Calculated properties

r²SCAN+rVV10 with HSE06 band edges predicts that P41212 MgAs4(100) on P63mc ZnO(10-10) has a valence band step from ZnO to MgAs4 of 2.25 eV and a conduction band step from ZnO to MgAs4 of 1.13 eV.

r²SCAN+rVV10 gives rhombohedral Sb2Te3 (0001) with a tetragonal AgInSe2 (101) overlayer a work of separation of 0.251 J/m^2, a minimum distance across the interface d_min of 2.99 Å and an interface dipole barrier of 0.297 eV.

r²SCAN+rVV10 with HSE06 band edges gives monolayer WS2 on Tl(0001) (remark: this method failed a lab check: a barrier's change between two contacts, against spectra) an electron Schottky barrier of 0.283 eV and a hole Schottky barrier of 1.78 eV.

r²SCAN+rVV10 with HSE06 band edges predicts that cubic TmAu (110) on monoclinic ScNbO4 (010) (remark: this method failed a lab check: a barrier's change between two metals on one substrate; 4f levels left out) has an electron Schottky barrier of 0.485 eV and a hole Schottky barrier of 4.65 eV.

r²SCAN with HSE06 band edges gives Hf on an AlGaAs2 (110) substrate (remark: this method failed a lab check: a barrier's change between two contacts on one III–V crystal; this method failed a lab check: a barrier's change between two nitrides or other such compounds on Si or Ge) an electron Schottky barrier of 0.687 eV and a hole Schottky barrier of 1.05 eV.

r²SCAN+rVV10 gives the 2D heterostructure In2Se3-oct/ZrSe2 a binding energy between the layers of 13.3 meV Å⁻², a d_interlayer of 3.44 Å and an interfacial dipole step ΔV of 0.0107 eV.

r²SCAN+rVV10 predicts that monolayer WS2 on RhTe2 has an unrelaxed work of separation W_sep of 0.321 J/m^2, an out-of-plane spacing between the 2D layer and the electrode of 3.37 Å, a contact work function of 5.16 eV and a vacuum level change (sheet-covered minus bare surface) of -0.252 eV.

r²SCAN+rVV10 gives cubic PbSe (110) with a chalcopyrite AgGaTe2 (110) overlayer a work of separation of 0.733 J/m^2, a minimum distance across the interface d_min of 2.42 Å and an interface dipole barrier of 0.559 eV.

r²SCAN+rVV10 with HSE06 band edges gives hexagonal ZrB2 (0001) on hexagonal Li3P (0001) (remark: this method failed a lab check: a barrier's change between two metals on one substrate) an electron Schottky barrier of 0.884 eV and a hole Schottky barrier of 0.401 eV.

r²SCAN+rVV10 predicts that hexagonal MoS2 (0001) with a cubic CuBr (110) overlayer has a work of separation of 0.117 J/m^2, a minimum distance across the interface d_min of 2.16 Å and an interface dipole barrier of 0.338 eV.

r²SCAN with HSE06 band edges gives Sb on an InAs (110) substrate (remark: this method failed a lab check: a barrier's change between two contacts on one III–V crystal; this method failed a lab check: a barrier's change between two nitrides or other such compounds on Si or Ge) an electron Schottky barrier of -0.538 eV and a hole Schottky barrier of 0.787 eV.

r²SCAN+rVV10 gives cubic CaF2 (111) with a hexagonal Ti (0001) overlayer (remark: this method failed a lab check: work of separation) a work of separation of 0.753 J/m^2.

r²SCAN+rVV10 with HSE06 band edges gives P4/nmm AcOBr(001) on F-43m InAs(100) a valence band step from InAs to AcOBr of -2.69 eV and a conduction band step from InAs to AcOBr of 2.20 eV.

r²SCAN+rVV10 with HSE06 band edges predicts that a hexagonal AlN (0001)A/ε-GaSe (0001) stack has a valence band step from GaSe to AlN of -2.93 eV and a conduction band step from GaSe to AlN of 0.932 eV.

r²SCAN gives Ta on an InP (110) substrate an interface energy of -0.501 J/m^2.

r²SCAN+rVV10 predicts that tetragonal BaSrTi2O6 (100) [perovskite (110)] with a bcc Nb (110) overlayer has a minimum distance across the interface d_min of 2.17 Å and an interface dipole barrier of 0.981 eV.

r²SCAN+rVV10 with HSE06 band edges gives the 2D heterostructure ScOBr/ZrSeS (remark: this method failed a lab check: barrier for holes) a valence band step from ScOBr to ZrSeS of 1.82 eV.

r²SCAN gives cubic Ta6Co16Si7 (Fm-3m) (remark: the magnetic order is undecided) a site magnetic moment (max.) of 1.11 μ_B, a magnetic polarization J of 0.00 T, a modulus of the electron spin polarization P(E_F) of 0.00 % and a FM stabilisation energy against the most favourable competing order of -9 meV per magnetic atom.

r²SCAN+rVV10 predicts that rhombohedral NaYS2 (10-14) with a hexagonal Mg (0001) overlayer has a minimum distance across the interface d_min of 2.58 Å and an interface dipole barrier of 0.701 eV.

r²SCAN+rVV10 with HSE06 band edges predicts that β-MoTe2 (001) on ferroelectric orthorhombic HfO2 (110) (remark: this method failed a lab check: a barrier's change between two metals on one substrate) has an electron Schottky barrier of 3.72 eV and a hole Schottky barrier of 2.32 eV.

r²SCAN+rVV10 gives rhombohedral NaHoS2 (0001) with a TiO2 (110) [P4_2/mnm] overlayer a work of separation of 0.445 J/m^2, a minimum distance across the interface d_min of 2.23 Å and an interface dipole barrier of 1.68 eV.

r²SCAN+rVV10 with HSE06 band edges gives a cubic SrTe (100)/cubic RbBr (100) stack, fit 2 a valence band step from RbBr to SrTe of 2.15 eV and a conduction band step from RbBr to SrTe of -1.01 eV.

r²SCAN with hybrid band edges gives an a-Al0.5Ti0.5O1.07N0.46/GaN gate stack (remark: a learned potential made the glass) a valence-edge offset (barrier for holes) of 0.315 eV.

HSE06 + SOC predicts that AlAs/GaAs0.875Sb0.125 on GaAs(001) has a conduction band step from AlAs to GaAs0.875Sb0.125 of -0.113 eV, a valence band step from GaAs0.875Sb0.125 to AlAs of -0.802 eV, a computed bandgap of AlAs of 1.97 eV and a computed bandgap of GaAs0.875Sb0.125 of 1.06 eV.

r²SCAN gives cubic TiNb3C4 (Pm-3m) a density ρ of 7.07 g/cm^3, a formation energy with respect to competing phases of 3 meV/atom, a cohesive energy per atom of 7.55 eV atom⁻¹ and a D(E_F) of 0.32 per eV per atom.

r²SCAN+rVV10 predicts that triclinic HfZrO4 (110) [baddeleyite (110)] with a β-MoTe2 (001) overlayer has a minimum distance across the interface d_min of 2.92 Å and an interface dipole barrier of -0.132 eV.

r²SCAN+rVV10 with HSE06 band edges gives Pnma LaYO3(110) on P63/mmc MoTe2(0001) a valence band step from MoTe2 to LaYO3 of -1.04 eV and a conduction band step from MoTe2 to LaYO3 of 4.11 eV.

r²SCAN+rVV10 with HSE06 band edges predicts that Pnma PdSi(101) on R-3c Ga2O3(0001) (remark: this method failed a lab check: a barrier's change between two metals on one substrate) has an electron Schottky barrier of 1.84 eV and a hole Schottky barrier of 2.80 eV.

r²SCAN predicts that silicon in copper at 800 K has a grain boundary segregation free energy of -0.407 eV, a strongest segregation energy of -0.515 eV and a solute misfit volume of 0.768 Å^3.

r²SCAN gives hexagonal Y2Zn2Te (P-6m2) a B_0 of 68 GPa.

r²SCAN+rVV10 with HSE06 band edges predicts that rhombohedral MoB2 (01-12) on tetragonal HfO2 (101) (remark: this method failed a lab check: a barrier's change between two metals on one substrate) has an electron Schottky barrier of 2.47 eV and a hole Schottky barrier of 3.84 eV.

r²SCAN+rVV10 gives SiC (110) [F-43m] with a cubic SrO (100) overlayer a work of separation of 0.984 J/m^2, a minimum distance across the interface d_min of 1.64 Å and an interface dipole barrier of -2.07 eV.